r2SCAN+rVV10 gives the reaction HfCp(NMe2)3 → C11H22HfN3* + H* (by C-H scission; HfCp(NMe2)3 = (cyclopentadienyl)tris(dimethylamido)hafnium) at a full inhibitor layer of benzaldehyde (bound by benzaldehyde → C7H5O* + ½ H2; 2.0 per nm²), less one molecule per cell, on clean W(110) (1.48 nm² cell) (remark: an unconfirmed saddle) a Bader charge of the reacting W atom at the transition state of 0.38 e, a Bader charge of the reacting C atom at the transition state of -0.56 e and a Bader charge of the reacting H atom at the transition state of -0.15 e.